rev-vdW-DF2 gives MoO2(CH3)Br(a) → MoO2Br(a) + CH3(a) on the molybdenum (110) surface a Mo-C distance in the transition state (breaking bond) of 2.99 Å, a magnitude of the transition state's imaginary frequency (rigid slab) of 133 cm-1, a net Bader charge on the adsorbate in the transition state of -2.38 e and a zero-point correction to the forward barrier of -0.06 eV.